Calculated properties

[r2SCAN+rVV10] organosilicate glass (SiCOH) with CH3/Si = 2/3 (Si27C18O45H54 model), reaction Si-CH3 + H2S → Si-SH + CH4 of one molecule with one Si-CH3 bond, at one 1.84 Å bond picked for a low product, with the attacked Si bonded to 3 O and 1 C, and the leaving C to 3 H and 1 Si at angles of 110°, 111° and 111° to the bond, at the transition state (remark: the glass is a bond-switching model): Bader charge on the attacked Si atom = 3.15 e, AIM charge on the departing carbon atom = -0.60 e, Bader charge of the sulfur from the molecule = -0.49 e, partial charge (Bader) on the transferred H = 0.16 e
[r2SCAN+rVV10] hydrogenated amorphous silicon carbonitride (SiCN:H) with 39% H (modelled as Si36N22C28H54), reaction Si-CH3 + H2S → Si-SH + CH4 of one molecule with one Si-CH3 bond, at one 1.86 Å bond picked as typical, with the attacked Si bonded to 2 N and 2 C, and the leaving C to 3 H and 1 Si at angles of 110°, 111° and 112° to the bond, with the molecule beside it, before it reacts (remark: the glass is a bond-switching model): Bader charge on the attacked Si atom = 2.97 e, AIM charge on the departing carbon atom = -0.80 e, Bader charge of the sulfur from the molecule = -0.02 e, partial charge (Bader) on the transferred H = 0.05 e